First-principles data

Task: estimate the rev-vdW-DF2 result for the band of the bend of SiH bonded to Ge and two Si (2 modes per cell) beside the reacting site before the step SiHCl3(g) → SiHCl2* + Cl* (at two bonded surface atoms (bare Ge and bare Ge)) on otherwise H-covered Si(110) (1.3 nm² cell) (remark: not checked against measurements).
Answer: infrared intensity (per cell, field normal to the surface) 0.9 km/mol

Q: What does RPBE//rev-vdW-DF2 give for the loss of one H atom from adsorbed H₂O to the Mo(321) surface, leaving OH* and H*, at a (CH₃)₃CN precoverage of 3.0 per nm² (supercell area of 1.67 nm²) (remark: the layer rearranges into a lower form than its reference; the layer has a lower arrangement that the search missed; counts from the reactant's rearranged layer; the top may be too high, as its layer is in a higher form than the reactant's; the search may have missed a lower arrangement of the layer)?
A: The activation barrier from the adsorbed reactant is 0.77 eV.

Q: What does r2SCAN with half a core hole give for an O atom (neighbours Zn at 1.92 Å (which has 4 O), Zn at 1.94 Å (4 O), In at 2.09 Å (5 O), Zn at 2.10 Å (5 O)) in amorphous In-Zn oxide (In:Zn = 1:2) (defect-free, quenched sample 4, 1 eV broadening, energy scale calibrated to ZnO's measured peak) (remark: such values missed their lab check; a learned potential made the glass)?
A: The onset of the O K-edge absorption (where the cross-section reaches 0.25 Mb) is 532.13 eV, the centroid of the O K-edge absorption (over 528 to 548 eV) is 539.06 eV, the peak energy of the O K-edge absorption (1st of 3 peaks) is 535.2 eV, the peak energy of the O K-edge absorption (2nd of 3 peaks) is 540.7 eV and the peak energy of the O K-edge absorption (3rd of 3 peaks) is 546.4 eV.

Task: estimate the TASK result for interstitial H near the interface of pseudomorphic Al0.5Ga0.5N on GaN(0001) (2.4 Å into the Al0.5Ga0.5N from interface 1, the Ga face, (0001), of GaN against Al0.5Ga0.5N, bonded to 1 N at charge +1, bonded to 1 Al + 2 Ga at charge -1) (remark: one site in one model; the same calculation in HSE06 missed its lab check).
Answer: effective correlation energy U (charge 0) -1.90 eV

Task: estimate the rev-vdW-DF2 result for the reaction Al(CH₃)₂Cl* → Al(CH₃)Cl* + CH₃* on Al/Ni-terminated NiAl(110) precovered with 3.7 (Cp) per nm² (supercell area of 1.64 nm²).
Answer: Al-C distance in the transition state (breaking bond) 2.64 Å, magnitude of the transition state's imaginary frequency (rigid slab) 94 cm-1, net Bader charge on the adsorbate in the transition state -0.19 e and zero-point correction to the forward barrier 0.01 eV

Task: estimate the DFT-PBEsol result for Au self-diffusion along the Σ5 (001) twist grain boundary in fcc Au (remark: the same calculation in r2SCAN missed its lab check; may depend on the cell's width).
Answer: activation energy in the easiest direction minus the bulk's -0.74 eV

Q: What does r2SCAN+rVV10 give for a ferroelectric Pca2_1 HfO₂(001) film sandwiched between W(110) electrodes under short-circuit conditions (8 cation planes thick, bcc W strained to fit the film, abrupt single-domain model, polarization counted from cubic fluorite, with 1/2 O added and 1/2 H added for each outermost cation at its top interface, polarized toward the top interface, at the interface that the polarization points toward) (remark: not checked against measurements)?
A: The areal density of contacts from the film's Hf to the electrode's W is 29.3 per nm², the shortest length of contacts from the film's Hf to the electrode's W is 2.90 Å and the mean length of contacts from the film's Hf to the electrode's W is 3.39 Å.

Q: What does r2SCAN ΔSCF give for Zr on Hf's site next to interstitial Li in monoclinic HfO2 (P21/c) (charge +1, atom: Li with 5 O at 1.81 to 2.17 Å and 3 Hf at 2.43 to 2.84 Å, part of the defect) (remark: such values missed their lab check, which had only other elements)?
A: The core-level Li 1s binding-energy shift (relative to Li on Hf's site at charge -3) is 1.23 eV, the initial-state part of the Li 1s shift (relative to Li on Hf's site at charge -3) is 1.95 eV and the final-state (screening) part of the Li 1s shift (relative to Li on Hf's site at charge -3) is -0.72 eV.

Q: What does LAK ΔSCF on r2SCAN geometries give for a metal with a share of the trapped electrons at an O vacancy holding one H (charge -1; with two electrons trapped on metals) in non-crystalline Ga-Zn oxide of metal composition Ga:Zn = 1:2 (remark: not checked against measurements; a learned potential made the glass; without the cell's charged background, about 0.2 eV higher per unit of positive charge; some sites may ionize in a larger cell; some sites include a lasting rearrangement of the glass; most sites are probably less stable than at charge +1)?
A: The core-level Ga 2p binding-energy shift (relative to its element's mean in the defect-free film, mean over 18 sites where that is Ga) is -0.56 eV, the core-level Ga 2p binding-energy shift (relative to its element's mean in the defect-free film, lowest of 18 sites where that is Ga) is -1.14 eV, the core-level Ga 2p binding-energy shift (relative to its element's mean in the defect-free film, highest of 18 sites where that is Ga) is 0.14 eV, the core-level Zn 2p binding-energy shift (relative to its element's mean in the defect-free film, mean over 25 sites where that is Zn) is -0.11 eV, the core-level Zn 2p binding-energy shift (relative to its element's mean in the defect-free film, lowest of 25 sites where that is Zn) is -0.69 eV and the core-level Zn 2p binding-energy shift (relative to its element's mean in the defect-free film, highest of 25 sites where that is Zn) is 0.52 eV.

Task: estimate the RPBE on r2SCAN geometries result for interstitial Li in Ti2AlN (P63/mmc) (remark: not checked against measurements).
Answer: solution energy (against bulk Li) 1.89 eV

Task: estimate the r2SCAN with HSE06 band edges result for P at the O position in ZrSiO₄ (I4₁/amd, #141) (remark: an unsure finite-size correction; the host's gap may be too narrow; this method missed its lab check).
Answer: transition level above valence band (+7/+5) 1.56 eV, transition level below conduction band (+7/+5) 4.89 eV, transition level above valence band (+5/+3) 2.56 eV, transition level below conduction band (+5/+3) 3.89 eV, transition level above valence band (+3/+1) 2.81 eV and transition level below conduction band (+3/+1) 3.64 eV

Q: What does DFT-r2SCAN give for an ordered alloy with N on 1 of 8 As sites in GaAs (F-43m) (neutral Ga8As7N cell of symmetry F-43m, in tension along [111], other stresses relaxed) (remark: the structure may change to another form before the highest stress)?
A: The transverse strain (along [1-10], at 20.3% tensile strain) is -1.4 % and the transverse strain (along [1-10], at 21.6% tensile strain) is -1.4 %.

Task: estimate the RPBE//r2SCAN+rVV10 result for the reaction N-TiCl3* + N2H4 → N-TiCl2(NHNH2)* + HCl (co-reactant's ligand exchange; following N-H* + TiCl4 → N-TiCl3* + HCl; the grafted Ti is bonded to one N and two NH of the surface) on TiN(111) with a full monolayer of NH in the next-layer N positions (0.93 nm² supercell) (remark: r2SCAN+rVV10 missed its lab check on barriers).
Answer: activation barrier (from the adsorbed state) 1.43 eV, transition-state energy (relative to the separated reactants) 1.07 eV, reverse barrier (largest rise from a minimum to a saddle) 0.10 eV and overall barrier (largest rise from any state to a later one, desorption included) 1.43 eV

Task: estimate the LAK on r2SCAN geometries result for an O atom (bonded to 2 Ga and 1 Zn; 3.69 Å from the defect) at interstitial H (charge +1; as a hydroxyl; nearest metals Zn at 2.5 Å, Zn at 2.6 Å, Zn at 2.6 Å, Zn at 2.7 Å and Zn at 2.7 Å) in non-crystalline Ga-Zn oxide of metal composition Ga:Zn = 1:5 (remark: such values missed their lab check; a learned potential made the glass; includes a lasting rearrangement of the glass).
Answer: quadrupole coupling C_Q of ¹⁷O 4.61 MHz

Task: estimate the DFT-r2SCAN result for an O atom (bonded to 2 Ga and 1 Zn; 3.00 Å from the defect) at interstitial H (charge -1; as a hydroxyl; nearest metals Zn at 2.3 Å, Zn at 2.5 Å, Zn at 2.5 Å, Zn at 2.6 Å and Zn at 2.9 Å) in amorphous indium gallium zinc oxide with an atomic ratio of In:Ga:Zn = 1:1:4 (remark: not checked against measurements; a learned potential made the glass; metals trap two of the electrons, and in HSE06 such forms are almost never as stable as charge +1; includes a lasting rearrangement of the glass; without the cell's charged background, about 0.2 eV higher per unit of positive charge; with the core hole its sign may differ).
Answer: initial-state O 1s binding-energy shift (relative to its element's mean in the defect-free film) 0.15 eV and initial-state O 1s binding-energy shift (relative to the same atom without the defect) -0.23 eV

Task: estimate the DD-PBE0 on HSE06 geometries result for Mg on Zr's site next to Ta on Zr's site in monoclinic ZrO2 (P21/c) (charge -2, spin 1/2, about C1 symmetry, nucleus: Zr with 7 O at 2.07 to 2.26 Å, 3.47 Å from the atom with the most spin).
Answer: net spin on the atom (in its Voronoi cell) 0.016 electrons

Task: estimate the DFT (LDA) result for La,V-codoped polar orthorhombic ZrO₂ (Pca2₁) with 9.38% La and 9.38% V on the cation sites (fully relaxed, single Zr₂₆La₃V₃O₆₄ SQS).
Answer: mean static permittivity (at fixed strain) 30.9, static permittivity along the long axis a (at fixed strain) 26.0, static permittivity along b (at fixed strain) 32.5 and static permittivity along the polar axis c (at fixed strain) 34.3

Task: estimate the dielectric-dependent range-separated hybrid r2SCAN result for Br adatom on a freestanding 2H-MoSe₂ monolayer (remark: such values missed their lab check).
Answer: transition level above valence band (+1/0) 0.28 eV, transition level below conduction band (+1/0) 2.15 eV, transition level relative to the vacuum level (+1/0) -5.70 eV, transition level above valence band (0/-1) 1.27 eV, transition level below conduction band (0/-1) 1.17 eV and transition level relative to the vacuum level (0/-1) -4.72 eV

Task: estimate the r2SCAN on HSE06 geometries result for a missing O atom paired with Y at the Hf position in ZrHfO₄ (Pc, #7) (polar orthorhombic phase, Hf and Zr in alternate (001) planes, charge 0, spin 1/2, on the O site with 2 Hf and 1 Zr at a mean 2.11 Å, about C1 symmetry, nucleus: Zr with 7 O at 2.04 to 2.28 Å, 3.54 Å from the atom with the most spin) (remark: the isotropic part lacks core polarization; in a test radical the isotropic part was over 25% off the all-electron value).
Answer: axial ⁹¹Zr hyperfine coupling b (A∥ = a + 2b) -0.61 MHz

Task: estimate the r2SCAN+rVV10 result for AbbA BccB → AbbA CaaC sliding of GaSe-type In₂SeTe (Se-In-In-Te from the bottom) on GaSe-type In₂SeTe (Te-In-In-Se from the bottom) (stacking listed bottom to top, anions in uppercase) (remark: this method missed its lab check).
Answer: width of a shear domain wall (Frenkel-Kontorova model) 3.24 nm

Q: What does PBEsol ΔSCF on r2SCAN+rVV10 geometries give for an O atom (in ClMoO2; bonded to Mo, and to Ni of the surface) of reacted MoO2Cl2 (split into ClMoO2 (on Ni) and Cl (on Ni)) on bare Ni(111) (coverage 1.20 per nm²) (remark: not checked against measurements; other products may be lower)?
A: The core-level O 1s binding-energy shift (relative to O bonded to Mo in gaseous MoO2Cl2, after adding the adsorbate-free surface's work function) is -2.91 eV.

Q: What does HISS + transition-state theory with r2SCAN prefactors give for interstitial H in amorphous Ga-Zn oxide (Ga:Zn = 2:1) (168-atom sample no. 7) (remark: a learned potential made the glass; the activation energy is too high, to judge by measurements)?
A: The activation energy of the defect's diffusivity (charge +1, 100 to 400 °C) is 1.04 eV and the log10 of the diffusivity's Arrhenius prefactor in cm²/s (charge +1, 100 to 400 °C) is -2.6.

Q: What does harmonic transition-state theory on rev-vdW-DF2 give for the bond scission of adsorbed (CH₃)₃CNH₂ that gives CH₃C(CH₂)(CH₃)NH₂* and H* on platinum (111) (remark: this method missed its lab check on barriers)?
A: The log10 of the forward rate constant in s⁻¹ (200 °C) is 4.7, the log10 of the forward rate constant in s⁻¹ (300 °C) is 6.0, the log10 of the forward rate constant in s⁻¹ (400 °C) is 7.0, the log10 of the backward rate constant in s⁻¹ (300 °C, per site at unit coverages) is 5.1 and the log10 of the reaction probability per collision from the gas (300 °C) is 0.0.

Q: What does DFT-r2SCAN give for an O atom (bonded to 1 In and 2 Ga; 3.97 Å from the defect) at interstitial H (charge -1; as a hydroxyl; nearest metals In at 2.4 Å, In at 2.5 Å, In at 2.5 Å, In at 2.6 Å and Ga at 3.0 Å) in non-crystalline In-Ga oxide of metal composition In:Ga = 2:1 (remark: not checked against measurements; a learned potential made the glass; metals trap two of the electrons, and in HSE06 such forms are almost never as stable as charge +1; includes a lasting rearrangement of the glass; without the cell's charged background, about 0.2 eV higher per unit of positive charge; with the core hole its sign may differ)?
A: The initial-state O 1s binding-energy shift (relative to its element's mean in the defect-free film) is 0.21 eV and the initial-state O 1s binding-energy shift (relative to the same atom without the defect) is 0.01 eV.

Q: What does DFT-HSE06 give for B on C's site next to P on C's site in 4H-SiC (P63mc) (4H polytype, charge +1, spin 1/2, on the quasi-cubic site of C and the quasi-cubic site of C, about C1 symmetry)?
A: The net spin on all the B atoms is 0.33 electrons, the net spin on all the C atoms is 0.36 electrons, the net spin on all the P atoms is 0.09 electrons and the net spin on all the Si atoms is 0.22 electrons.

Q: What does LAK with a full core hole on r2SCAN geometries give for an O atom (neighbours Ga at 1.83 Å (which has 4 O), Ga at 1.93 Å (5 O), Ga at 1.94 Å (5 O)) in non-crystalline Ga-Zn oxide of metal composition Ga:Zn = 5:1 (undefected host, quenched structure no. 8, broadening width 1 eV, energies corrected to reproduce the experimental peak in ZnO) (remark: such values missed their lab check; a learned potential made the glass)?
A: The onset of the O K-edge absorption (where the cross-section reaches 0.25 Mb) is 532.68 eV, the centroid of the O K-edge absorption (over 528 to 548 eV) is 539.22 eV, the peak energy of the O K-edge absorption (1st of 2 peaks) is 534.6 eV and the peak energy of the O K-edge absorption (2nd of 2 peaks) is 540.9 eV.

Task: estimate the LAK on r2SCAN geometries result for an O atom (bonded to 3 Ga at 1.83 to 1.94 Å) in non-crystalline In-Ga oxide of metal composition In:Ga = 1:5 (defect-free quenched configuration #6) (remark: such values missed their lab check; a learned potential made the glass).
Answer: quadrupole coupling C_Q of ¹⁷O 5.20 MHz

Task: estimate the DFT-HSE06 result for a missing O atom paired with Hf at the Al position in rhombohedral AlLaO₃ (R-3c, #167) (ground-state structure at each charge state q) (remark: rough, as the host's stress is far from linear; the supercell may bias an open shell's anisotropy; not checked against measurements).
Answer: slope of the formation energy with tensile biaxial strain in the (001) plane (charge 0) -260 meV/%, slope of the formation energy with tensile strain under uniaxial stress along [100] (charge 0, minimum over orientations) -92 meV/% and slope of the formation energy with tensile strain under uniaxial stress along [100] (charge 0, maximum over orientations) -15 meV/%

Q: What does RPBE on r2SCAN geometries give for Pd at the Pt position in Al₂Pt (Fm-3m, #225) (Δμ_i ≤ 0 and vacancy E_f ≥ 0 as the only bounds on the rich limits, no limits from other compounds) (remark: not checked against measurements)?
A: The solution energy (Pt-rich, Pd from bulk Pd) is 0.86 eV and the solution energy (Al-rich, Pd from bulk Pd) is -1.78 eV.

Q: What does r2SCAN+rVV10 give for the chlorine adatom defect on an unsupported 2H-WS₂ monolayer with 2% in-plane biaxial tensile strain (remark: not checked against measurements)?
A: The formation energy when neutral (from Cl2 gas) is 0.48 eV.

Q: What does ωB97X-D3(BJ) give for the saddle point for the gas-phase SiF₃CH₃ + Al(CH₃)₃ → SiF₂(CH₃)₂ + Al(CH₃)₂F ligand-exchange reaction (singlet reaction channel)?
A: The Al-F distance (forming bond) is 1.80 Å and the Al-F Mayer bond order (forming bond) is 0.59.

Task: estimate the HSE06-D3(BJ)//r2SCAN+rVV10 with a ωB97M-V cluster correction result for the etch step (*O)2SiCl2 + HCl(g) + H2O(g) → (*O)SiCl3 + *OH + H2O(g) (HCl breaking the Si-O back bond, with H2O as the proton's relay; once the site has reacted with 1 HCl) on Cl/α-cristobalite SiO₂(101) at a coverage of 4.9 nm⁻² (cell area 1.63 nm²) (remark: r2SCAN+rVV10 missed its lab check on barriers).
Answer: activation barrier (from the adsorbed state) 1.70 eV, transition-state energy (relative to the separated reactants) 1.16 eV, reverse barrier (from the adsorbed products) 0.83 eV and overall barrier (largest rise from any state to a later one, desorption included) 1.70 eV